When randomly distributed Ir_Ni substitutional defects in orthorhombic NiSi in Pnma (concentration 24% on the nickel sublattice, 12.0 per 100 sites overall) is calculated with GGA-PBEsol, the closest Ir···Ir contact is 2.75 Å, the closest Ir···Ni contact is 2.65 Å, the closest Ir···Si contact is 2.30 Å, the closest Ni···Ni contact is 2.61 Å, the closest Ni···Si contact is 2.20 Å and the closest Si···Si contact is 2.56 Å.